Compound & System & Functional & Remark & Result \\
\hline
Mo(C$_6$H$_6$)$_2$(g) + 6 NH$_3$(g) → Mo(s) + 6 HCN(g) + 6 CH$_4$(g) & - & CCSD(T) with measured sublimation enthalpies & - & reaction enthalpy at 298 K 2.88 eV \\
amorphous InGaZnO4 (cooled at 3 K/ps) & Ga atom (bonded to 4 O at 1.84 to 1.87 Å), defect-free, quenched sample 6 & r2SCAN meta-GGA & such values missed their lab check; a learned potential made the glass & quadrupole coupling C_Q of ⁷¹Ga 10.9 MHz; field-gradient asymmetry η 0.69 \\